First-principles data

Formula  Symmetry  System  Method  Remark  Result
Cr2InSe4  I41/amd  zinc atom occupying an indium lattice site (ZnIn), 1 of 4 replaced  DFT-r2SCAN  -  average DOS within approximately ±0.4 eV of the Fermi level 0.299 states/eV per atom; spin polarisation near the Fermi level 77.43 %; total spin magnetic moment of the cell 26.39 μ_B; largest local magnetic moment (spin contribution) 3.314 μ_B
Ga2Al4AsSb5  P3m1  neutral vacancy on the aluminum sublattice (VAl) (site 2 of 4), 36-atom cell, chemical potentials of the pure elements  DFT-r2SCAN  -  ΔEf 2.71 eV
HfMoSi  P-62m  (10-10) surface, 6.1 Å film  PET-OMAD-S (machine-learned potential)  -  surface energy γ 2.62 J/m^2
MnSb2(111) surface  Pa-3  11.2 Å thick film  DFT-PBEsol  -  net magnetization 0.99 μB per atom
Rh2ZnSn4(10-11) surface  R-3m  11.1 Å thick film  DFT-PBEsol  -  electron work function 4.40 eV
K2ThAu2Te4  C2/m  bismuth atom occupying a tellurium lattice site (BiTe) (next to 2 Au), 1 of 16 replaced  DFT-r2SCAN  -  lattice constant a 17.35 Å; cell length b 4.555 Å; unit-cell edge length c 8.470 Å; average of the 2 shortest interatomic distances from the doping site 2.761 Å; change in average atomic volume -0.268 %
ordered Zn0.375Hg0.625Se0.5Te0.5  P1  -  Stillinger-Weber (force field)  -  bulk modulus B0 53 GPa
V7Ru5(010) surface  Cmmm  6.3 Å thick film  DFT-PBEsol  -  average DOS within approximately ±0.2 eV of the Fermi level 1.011 states/eV per atom
Sc2TeS  R3m  neutral S-on-Te antisite, 28-atom cell  DFT (LDA)  doubtful: the average over energy may be far from the value at the Fermi level itself, and can even change the other way  average DOS within approximately ±0.4 eV of the Fermi level 0.427 states/eV per atom
LaPd2Sn2(100) surface  C2/m  8.4 Å thick film  DFT-HSE06  doubtful: it includes the strain energy of another functional's geometry  surface energy γ 1.11 J/m^2
ordered ZrSi0.5Ge0.5O4  I-4m2  -  SCAN  -  alloy formation enthalpy from the I41/amd parent compounds ZrSiO4 and ZrGeO4 8.248 meV/atom
delta1-MoN  -  lanthanum atom occupying a molybdenum lattice site (LaMo), dopant: La, 12.5%  DFT-HSE06  -  average DOS within approximately ±0.4 eV of the Fermi level 0.357 states/eV per atom
Ti6AuGa5(001) surface  Immm  5.9 Å thick film  DFT-HSE06  -  average DOS within approximately ±0.2 eV of the Fermi level 0.523 states/eV per atom
NbTi2Si2C5  P3m1  germanium atom occupying a silicon lattice site (GeSi) (site 1 of 2), 1 of 8 replaced  WC  -  average DOS within approximately ±0.4 eV of the Fermi level 0.314 states/eV per atom
Au2Cu2Sn(100) surface  P4/mbm  6.9 Å thick film  DFT-HSE06  doubtful  average DOS within approximately ±0.2 eV of the Fermi level 0.323 states/eV per atom
B2NP(110) surface  Pmc21  12.5 Å thick film  DFT-HSE06  -  computed energy gap 1.77 eV
Ag2InNiF8  P2/m  neutral vacancy on the silver sublattice (VAg), 24-atom supercell  r2SCAN+rVV10  -  average DOS within approximately ±0.4 eV of the Fermi level 0.377 states/eV per atom; spin polarisation near the Fermi level 36.42 %; total spin magnetic moment of the cell 0.999 μ_B; largest local magnetic moment (spin contribution) 1.376 μ_B
Ti3W5  C2/m  neutral vacancy on the tungsten sublattice (VW) (next to 2 Ti and 12 W), 24-atom supercell  r2SCAN+SOC  -  average DOS within approximately ±0.4 eV of the Fermi level 1.054 states/eV per atom
Mg2Zn4Se4TeS  Cm  -  vdW-DF3-opt2  -  computed energy gap 1.33 eV
YPtAg  -  (010) slab, slab thickness of about 14 Å, indexed in the ordered cell, Y atoms nearest the surface replaced with Nd  DFT-r2SCAN  doubtful: the cell isn't fully relaxed  average DOS within approximately ±0.2 eV of the Fermi level 1.026 states/eV per atom; spin polarisation near the Fermi level 55.43 %; largest local magnetic moment (spin contribution) 3.343 μ_B
RuNi2Ga3  P4/mmm  (101) surface, 8.4 Å film  PBEsol+DMFT  -  computed energy gap 0.00 eV
Cd2HgSeTe2  P3m1  neutral hydrogen in an interstitial position (H_i), 36-atom cell, chemical potentials of the pure elements  DFT-r2SCAN  doubtful  ΔEf 1.52 eV
EuPd3  -  (111) slab, ~7 Å thick, outermost Eu replaced by La  DFT-r2SCAN  -  electron work function 3.45 eV
CdAt3  C2  iodine atom occupying an astatine lattice site (IAt) (site 1 of 4), 1 of 24 replaced  DFT-r2SCAN  -  lattice constant a 13.20 Å; cell length b 7.094 Å; unit-cell edge length c 9.454 Å; average of the 2 shortest interatomic distances from the doping site 2.827 Å; change in average atomic volume -0.264 %
Bi3O4Br  P4/mmm  lead atom occupying a bismuth lattice site (PbBi) (8-fold site), 1 of 12 replaced  evGW@r2SCAN  doubtful  computed widest DOS gap near the Fermi level EF 1.315 eV
Pt2Au2Cu3  P-1  neutral platinum-on-gold antisite (PtAu), 28-atom cell, chemical potentials of the pure elements  DFT-PBEsol  -  ΔEf -0.14 eV
Ra2ZrSnO6  Fm-3m  neutral vacancy on the zirconium sublattice (VZr), 40-atom supercell  DFT-HSE06  -  total spin magnetic moment of the cell 4 μ_B; largest local magnetic moment (spin contribution) 0.301 μ_B
FePtCo2Mn8  Pm  -  DFT-r2SCAN  doubtful  E_f -0.01 eV atom⁻¹
La2Ni9Si  Cmmm  yttrium atom occupying a lanthanum lattice site (YLa), 1 of 6 replaced  DFT-r2SCAN  -  average DOS within approximately ±0.4 eV of the Fermi level 0.863 states/eV per atom
Au4InGa2(10-11) surface  R-3m  10.9 Å thick film  DFT-HSE06  doubtful: it includes the strain energy of another functional's geometry  surface energy γ 0.50 J/m^2
Sc3ZrO  Pm-3m  neutral vacancy on the zirconium sublattice (VZr), 40-atom supercell  HISS  -  average DOS within approximately ±0.4 eV of the Fermi level 0.965 states/eV per atom
ordered RuGe0.5Si0.5(110) surface  Fm-3m  6.3 Å thick film  r2SCAN+SOC  -  electron work function 4.80 eV